Simulation summary

Within r²SCAN ΔSCF on HSE06 geometries, an O atom (bonded to 3 Al at 1.78 to 1.95 Å; 2.8 Å from the defect's centre; 2.8 Å into the amorphous Al2O3 from the interface) at an O vacancy (charge 0; 4.2 Å into the amorphous Al2O3 from the interface) in a stack of a-ZrO₂/a-Al₂O₃ stack (remark: atoms' shifts narrowly missed their lab check; one small model of the interface; includes this model's interface dipole) is found to have a core-level shift (CLS) of O 1s from its mean binding energy inside the pristine (defect-free) amorphous ZrO₂ of 0.87 eV.
Within r²SCAN ΔSCF on HSE06 geometries, an O atom (bonded to 1 H at 1.05 Å, 2 Hf at 2.15 Å and 1 In at 2.26 Å; bonded to the added H; 1.7 Å into the amorphous HfO2 from the interface) at Al on In's site with added H (charge +1; 1.0 Å into the amorphous HfO2 from the interface) in a stack of amorphous HfO2 on amorphous In2O3 (remark: atoms' shifts narrowly missed their lab check; one small model of the interface; includes this model's interface dipole) is found to have a core-level shift (CLS) of O 1s from its mean binding energy inside the pristine (defect-free) amorphous In₂O₃ of 1.16 eV.
Within RPBE ΔSCF on r²SCAN+rVV10 geometries, an O atom (bonded to C; one of 2 alike) of intact adsorbed dicobalt hexacarbonyl tert-butylacetylene on clean cubic TaN(100) in a distorted geometry (surface coverage 0.65 nm⁻²) (remark: not checked against measurements; the thin slab distorts; the surface is metastable, as it has a lower form; a lower magnetic state wasn't used; partly dissociated, with a bond stretched by over 18%; the slab is probably too thin, so it may be 0.4 eV off; a charge-transfer final state, so the main line may lie higher) is found to have a ΔE_B(O 1s) + Φ(adsorbate-free surface), relative to gaseous Co2(CO)6(HC≡CtBu), O bonded to C of -3.52 eV.
Within HSE06 ΔSCF, an O atom (bonded to 1 C at 1.42 Å and 1 Si at 1.61 Å with an angle of 121°; bonded to the added C; 3.9 Å into the amorphous SiO2 from the interface) at an O dangling bond (backed by one Si) with added CH3 (charge 0; 4.8 Å into the amorphous SiO2 from the interface) in a stack of SiO₂/Si(001) (remark: atoms' shifts narrowly missed their lab check; one small model of the interface) is found to have a core-level shift (CLS) of O 1s from its mean binding energy inside the pristine (defect-free) amorphous SiO₂ of -0.29 eV.